First-principles data

reaction NiCl2* + Si* → NiCl* + SiCl* on Ni/Si-terminated NiSi(010) (axes b < a < c)
functional: rev-vdW-DF2
remark: the barrier may be too low, as DFT didn't follow the whole path
d(Ni–Cl) at the transition state for the bond being cleaved: 2.21 angstrom
length of the forming Cl-Si bond in the transition state: 2.74 angstrom
modulus of the imaginary harmonic frequency of the transition structure on a rigid slab: 71 1/cm
net Bader charge on the adsorbate in the activated complex: -0.74 e
ZPE correction to the forward barrier: 0.00 eV